When Na2BiInSe4 [P2/m] is calculated with r2SCAN+rVV10, the me* is 0.24 m₀.